Simulation summary

Calculations on nitrogen occupying interstitial sites at the (110) twin boundary of MnP-structured NiSi (1.47 solute atoms per nm²) with DFT (PBEsol) (remark: not checked against measurements) yield a segregation energy at the most favorable site relative to the corresponding bulk NiSi site, negative if segregating of -0.49 eV.